monolayer Bi2Se3 on Os(10-10) was studied in r2SCAN+rVV10 with HSE06 band edges (remark: the sheet didn't stay whole; this method failed a lab check: a barrier's change between two contacts, against spectra), where its electron barrier equals -0.483 eV.
Within r2SCAN with HSE06 band edges, a Mn substitutional on W (Mn_{W}) in SrWON₂ (#1) (Wyckoff 1a, (x, y, z) = (0.1, 0.16, 0.61), μi fixed by the compound's decomposition products) (remark: further charges may be stable) is found to have a formation energy with Fermi level at valence band top (charge +1) of 3.45 eV, a formation energy with Fermi level at valence band top (charge 0) of 3.96 eV, a formation energy with Fermi level at valence band top (charge -1) of 4.41 eV, a formation energy with Fermi level at valence band top (charge -2) of 5.08 eV and a formation energy with Fermi level at valence band top (charge -3) of 6.68 eV.
Within r²SCAN, Mg(OH)F (#62) (absolute temperature 300 K) is found to have a median free path (heat carriers) of 17 nm.
CuNi₂O₄ (#227) was studied in r²SCAN, where its spin wave stiffness equals 2030 meV Å² and its exchange stiffness equals 12 pJ/m.
Within r2SCAN + SOC, FeCo₂Pt₆ (#69) is found to have an orbital moments (spins along b, Fe) of 0.065 μB, an orbital moments (spins along b, Co) of 0.075 μB, an orbital moments (spins along c, Fe) of 0.063 μB and an orbital moments (spins along c, Co) of 0.027 μB.
Recoil-free γ-ray resonance absorption by gold-197 in CeAuGe (#194) was studied in r²SCAN, where its quadrupole splitting (Au) equals 4.44 mm/s, its field gradient Vzz (Au) equals 41.8 ×10²¹ V/m² and its field gradient's asymmetry (Au) equals 0.00.
Ta₄PtC₂ (#63) was studied in r²SCAN, where its field gradient Vzz (Pt) equals 25.2 ×10²¹ V/m², its field gradient's asymmetry (Pt) equals 0.45 and its field gradient's asymmetry (C) equals 0.33.
Within r²SCAN, W₂Co (#140) (remark: The state that began with all its spins parallel has lost its moments, and lies 2.5 meV per spin above this order in r2SCAN, which is far less than parallel spins do in the model. So its spins don't follow the model, and none of these values can be relied on) is found to have a mean spins with what they induce (Co) of 0.51 μB.
Within r²SCAN, CaNiN (P4/mmm) is found to have a bulk modulus of 109 GPa.
Within r²SCAN, Zr₄IrBi₂ (#140) is found to have a field gradient Vzz (Ir) of -3.65 ×10²¹ V/m² and a field gradient's asymmetry (Ir) of 0.00.
Within r2SCAN+U, Ni₂InO₄ (#227) is found to have a reflectance (450 nm) of 10 %, a reflectance (550 nm) of 7 %, a reflectance (633 nm) of 33 % and a reflectance (650 nm) of 51 %.
NdOF (Pnma) was studied in r²SCAN, where its electron polaron mass equals 3.9 m_e.
Zn₄P₆N₁₂S (#217) was studied in r²SCAN, where its hole polaron mass equals 6.4 m_e.
Within r2SCAN with HSE06 band edges, a vanadium substitutional on Mg in BiMg₂O₂(PO₄) (#62) (multiplicity 4, Wyckoff letter c, fractional position 0.41, 0.25, 0.8) is found to have a zero phonon line (electron capture at charge +2) of 2.91 eV, a relaxation energy (electron capture at charge +2) of 1.22 eV, a mean phonon energy (electron capture at charge +2) of 75 meV, a lower bound on the Huang Rhys factor (electron capture at charge +2) of 16.3, a classical barrier to nonradiative capture (electron capture at charge +2) of 0.59 eV and an emission peak if radiative (electron capture at charge +2) of 1.69 eV.
Sr₃Ga₂ (#139) was studied in r2SCAN+rVV10, where its field gradient Vzz (Ga) equals -1.66 ×10²¹ V/m², its field gradient's asymmetry (Ga) equals 0.04, its quadrupole coupling size (Ga) equals 6.86 MHz and its highest NQR line (Ga) equals 3.43 MHz.
Zr6CrSn2 (P-62m) was studied in r2SCAN + SOC, where its magnetic anisotropy constant equals 0.076 MJ/m³ and its magnetic anisotropy energy equals 0.095 meV per magnetic atom.
Ba₂Ag₂Ga (#12) was studied in r²SCAN, where its plasma frequency equals 2.01 eV, its rms Fermi velocity equals 2.93 ×10⁵ m/s, its resistivity times mean free path equals 39.6 ×10⁻¹⁶ Ω m², its lowest plasma frequency equals 1.35 eV, its highest plasma frequency equals 2.44 eV and its resistivity times mean free path along best axis equals 29.3 ×10⁻¹⁶ Ω m².
Electrons in Rb3IO5 (Cmcm) was studied in r2SCAN + SOC, where its Seebeck coefficient at 300 K (doping 1e+21 per cm³) equals -20 μV/K.
Fr₃Rb₂AuSb₂ (#166) was studied in r2SCAN+rVV10, where its quadrupole coupling size (Au) equals 676 MHz and its highest NQR line (Au) equals 338 MHz.
Within r²SCAN, La12Co6Al (Im-3) is found to have a mean spins by Hirshfeld partitioning (Co) of 0.84 μB.
Within HSE06 + SOC, mobile electrons in SnGe₄Te₄Se (#160) is found to have a highest power factor over relaxation time (with a coefficient of at least 100 microvolt per K, 300 K) of 11 ×10¹⁰ W/(m K² s) and a highest power factor over relaxation time (with a coefficient of at least 100 microvolt per K, 600 K) of 62 ×10¹⁰ W/(m K² s).
Within r2SCAN with HSE06 band edges, a La substitutional on Ba (La_{Ba}) in Ba₃NF₃ (#11) (2e site (0.08, 0.25, 0.37), in equilibrium with the decomposition products of the host) (remark: further charges may be stable) is found to have a formation energy with Fermi level at valence band top (charge +1) of -1.09 eV and a formation energy with Fermi level at valence band top (charge 0) of 1.17 eV.
Within r2SCAN+rVV10, PdCoO₂(01-12) deposited on InSb(100) is found to have a shortest distance across of 2.18 Å.
WMo₂Te₆ (#156) was studied in HSE06 + SOC, where its undoped Seebeck coefficient (c, 600 K) equals -969 μV/K and its undoped Seebeck coefficient (c, 900 K) equals -746 μV/K.
LaAuSb2 (P4/nmm) was studied in PBE, where its elastic constant C11 equals 107 GPa, its elastic constant C12 equals 46.4 GPa, its elastic constant C13 equals 50.6 GPa and its elastic constant C33 equals 81.1 GPa.
Interstitial Se in AgScSe2 (P-3m1) was studied in HSE06, where its transition level above valence band (0/-2) equals 1.24 eV and its transition level below conduction band (0/-2) equals 0.28 eV.
Within r²SCAN, PdAuO₂ (#12) is found to have a field gradient Vzz (Au) of -23.7 ×10²¹ V/m², a field gradient's asymmetry (Au) of 0.03, a quadrupole coupling size (Au) of 313 MHz and a highest NQR line (Au) of 157 MHz.
A neutral Sn-site vacancy (V_{Sn}) in Zr₅GaSn₃ (#193) (under tin-rich conditions) was studied in r²SCAN (remark: ends as Ga on Sn's site beside a vacancy of Ga), where its formation energy equals 2.09 eV.
Recoil-free γ-ray resonance absorption by gold-197 in Sr₂Cu₃AuGe₄ (#115) was studied in r²SCAN, where its quadrupole splitting (Au) equals -0.13 mm/s, its field gradient Vzz (Au) equals -1.21 ×10²¹ V/m² and its field gradient's asymmetry (Au) equals 0.00.
ScPtAu₂ (#119) was studied in r²SCAN, where its field gradient Vzz (Pt) equals -1.23 ×10²¹ V/m² and its field gradient's asymmetry (Pt) equals 0.00.
monolayer PbI₂ stacked on monolayer In2Se3-down was studied in r2SCAN+rVV10 with HSE06 band edges, where its electron barrier from the lower sheet into the upper equals -0.341 eV.
Within r²SCAN, CaB₅O₇F₃ (#36) (absolute temperature 600 K) is found to have a median speed (heat carriers) of 2.5 km/s.